Simulation summary

MoSi2 (I4/mmm, #139), Zr-for-Si substitution (Zr_Si)
functional: PBEsol
remark: not checked against measurements
E_f − E_f,min for Zr sites, Mo-rich limit bounded by zero native defect formation energy: 0.00 eV
E_f − E_f,min for Zr sites, Si-rich limit bounded by zero native defect formation energy: 5.97 eV
ΔE_f relative to the most stable Zr site (midpoint chemical potentials): 1.66 eV

Al, Al-vacancy-assisted migration of Al-site Pt, path: the lowest for long-range travel
functional: PBEsol
remark: it may have changed its form; this method missed its lab check
E_m at -2% biaxial (111) in-plane strain, most favourable orientation: 1.077 eV

gaseous Se(SiH3)2, name: bis(silyl)selenium
functional: r²SCAN-D4//ωB97X-D3(BJ)
remark: not checked against measurements; the ion is at best metastable
EA (adiabatic): 0.20 eV
negative-ion vertical detachment energy: 1.94 eV

second transition state in the aqueous cleavage of the Ge-Si bond of Ge(SiH3)(OH)2-SiH3 (a cluster model of SiGe) by HO2⁻ (keeping its O-O bond), 3 further explicit waters, etchant at 1 mol/L, associative path; at this point: Ge-Si breaks and H transfer
functional: ωB97M-V/SMD//B3LYP-D4
Ge–Si(leaving group) Wiberg bond index: 0.05
intrinsic atomic orbital partial charge on the central germanium atom: 1.27 e
q_IAO(leaving Si): -0.01 e